polar orthorhombic (Pca21) HfO2 with Ce on 6.25% of the cation sites, with the dopants filling adjacent cation planes in turn, normal to the polar phase's c axis, stress-free, Hf30Ce2O64 cell, uniform polarization reversal with the polar and spacer layers swapping roles / r²SCAN+rVV10 (remark: not checked against measurements; another path to the same state is lower) / ferroelectric switching energy barrier 82.7 meV per formula unit
cation-codoped polar orthorhombic ZrO₂ containing In (6.25% of cation sites) and Ta (6.25% of cation sites), 0 GPa, one Zr₂₈In₂Ta₂O₆₄ quasirandom supercell, spatially uniform +P to −P switching, cross-plane oxygen motion through Pbcm / DFT-r2SCAN (remark: not checked against measurements) / ferroelectric switching energy barrier 139.3 meV per formula unit / energy offset of the reversed-polarization state from the starting state, without dopant migration 0.7 meV per formula unit / spontaneous polarisation along c, taken as half the switched charge 68.7 μC/cm²
Ti-doped polar orthorhombic Hf₀.₅Zr₀.₅O₂ (Pca2₁) with Ti on 6.25% of cation sites, film orientation (111), biaxial strain +1%, one Hf₁₅Zr₁₅Ti₂O₆₄ SQS, switching path: uniform, via Pbcm, oxygen through the cation planes / DFT-r2SCAN (remark: not checked against measurements) / ferroelectric switching energy barrier 161.8 meV per formula unit / energy offset of the reversed-polarization state from the starting state, without dopant migration 2.6 meV per formula unit / spontaneous polarisation along c, taken as half the switched charge 73.3 μC/cm²
charge-compensated La/Si co-doped polar orthorhombic Hf₀.₅Zr₀.₅O₂ (Pca2_1) with La on 6.25% and Si on 3.12% of cation sites and vacancies on 1.56% of O sites, zero stress, single Zr₁₅Hf₁₄La₂SiO₆₃ SQS cell, homogeneous polarization switching with polar and spacer layers interchanged / DFT-PBEsol (remark: not checked against measurements; includes an atom's hop to another site) / ferroelectric switching energy barrier 46.9 meV per formula unit / energy offset of the reversed-polarization state from the starting state, without dopant migration 2.8 meV per formula unit / spontaneous polarisation along c, taken as half the switched charge 48.8 μC/cm²
polar orthorhombic (Pca21) Hf₀.₅Zr₀.₅O₂ with Mg on 3.12% of the cation sites and compensating vacancies on 1.56% of the O sites, (111) film, -1% biaxial strain, Zr₁₆Hf₁₅MgO₆₃ SQS cell, homogeneous polarization switching with polar and spacer layers interchanged / r²SCAN+rVV10 (remark: not checked against measurements) / ferroelectric switching energy barrier 56.3 meV per formula unit / energy offset of the reversed-polarization state from the starting state, without dopant migration 21.4 meV per formula unit / spontaneous polarisation along c, taken as half the switched charge 52.3 μC/cm² / Ps along the film normal 30.8 μC/cm²
calcium- and hafnium-codoped wurtzite GaN, with 25% and 25% of cation sites occupied, respectively, zero stress, single Ga₂₄Ca₁₂Hf₁₂N₄₈ SQS, homogeneous polarization switching via the nonpolar h-BN-like phase / DFT-PBEsol (remark: not checked against measurements) / ferroelectric switching energy barrier 112.7 meV per formula unit / energy offset of the reversed-polarization state from the starting state, without dopant migration -4.8 meV per formula unit / spontaneous polarisation along c, taken as half the switched charge 99.5 μC/cm²
polar orthorhombic (Pca21) HfO2 with C on 3.12% of the cation sites, stress-free, one quasi-random Hf31CO64 cell, uniform polarization reversal with the polar and spacer layers swapping roles / DFT-r2SCAN (remark: not checked against measurements) / ferroelectric switching energy barrier 79.1 meV per formula unit / energy offset of the reversed-polarization state from the starting state, without dopant migration 56.3 meV per formula unit / spontaneous polarisation along c, taken as half the switched charge 45.4 μC/cm²
polar orthorhombic (Pca21) Hf₀.₅Zr₀.₅O₂ with Mg on 6.25% of the cation sites and compensating vacancies on 3.12% of the O sites, 0 GPa, one Hf₁₅Zr₁₅Mg₂O₆₂ quasirandom supercell, spatially uniform +P to −P switching, cross-plane oxygen motion through Pbcm / r²SCAN+rVV10 (remark: not checked against measurements) / ferroelectric switching energy barrier 157.9 meV per formula unit / energy offset of the reversed-polarization state from the starting state, without dopant migration 18.8 meV per formula unit / spontaneous polarisation along c, taken as half the switched charge 69.5 μC/cm²